DFT results

Compound & Case & Theory & Remark & ΔG of TS5 (Si–N cleavage) vs. separated reactants at 25 °C [kJ/mol] \\
\hline
hydrolysis of the Si–N bond in the silicon nitride cluster model Si(NH$_{2}$)$_{2}$F-NHSiH$_{3}$ by water in aqueous solution & pure water, 3 explicit water molecules added, via the associative pathway & ωB97M-V/C-PCM//B3LYP-D4 & this method missed its lab check; the vibrations don't confirm a saddle & 28.1 \\